* MgCu2Se2, thin (11-20)-oriented layer, thickness ≈ 8 Å, indices referred to the ordered cell: DFT-PBEsol calculated smallest direct gap 0.716 eV
* InGa7Te2Se6 (P1), neutral Se-on-Te antisite (next to 1 Ga and 2 In), 32-atom cell, from the pure elements: HSE06+D3(BJ) (remark: doubtful: it includes the strain energy of another functional's geometry) formation energy -0.5 eV